Simulation summary

sulvanite-type Cu₃VTe₄
functional: r2SCAN
lattice thermal conductivity in its best direction at 300 K by the Boltzmann equation in r2SCAN: 6.33 W/(m K)